{"formula": "Ir2VGa", "sg": "P4/mmm", "xc": "DFT-r2SCAN", "log moment slope with log volume": 3.83, "hydrostatic bulk modulus [GPa]": 260}
{"formula": "Ti5Ge2Si2", "sg": "Cmce", "xc": "DFT-r2SCAN", "log moment slope with log volume": 5.19, "hydrostatic bulk modulus [GPa]": 137}
{"formula": "Sr2CuZnO2Se2", "sg": "P3m1", "xc": "DFT-r2SCAN", "log moment slope with log volume": 0.31, "hydrostatic bulk modulus [GPa]": 61.9}
{"formula": "zirconium manganese arsenide ZrMnAs2", "sg": "P4/nmm", "xc": "DFT-r2SCAN", "log moment slope with log volume": 0.74, "hydrostatic bulk modulus [GPa]": 111}
{"formula": "intermetallic ZrCoIr2", "sg": "P4/mmm", "xc": "DFT-r2SCAN", "log moment slope with log volume": 1.89, "hydrostatic bulk modulus [GPa]": 222}
{"formula": "ErMn6Ge6", "sg": "P6/mmm", "xc": "DFT-r2SCAN", "remark": "4f moments left out", "log moment slope with log volume": 1.01, "hydrostatic bulk modulus [GPa]": 135}
{"formula": "Sc2NiGeSi", "sg": "C2/m", "xc": "DFT-r2SCAN", "log moment slope with log volume": 0.21, "hydrostatic bulk modulus [GPa]": 120}
{"formula": "AgMg2GeSe4", "sg": "I-42m", "xc": "r2SCAN+rVV10", "log moment slope with log volume": 2.02, "hydrostatic bulk modulus [GPa]": 49.7}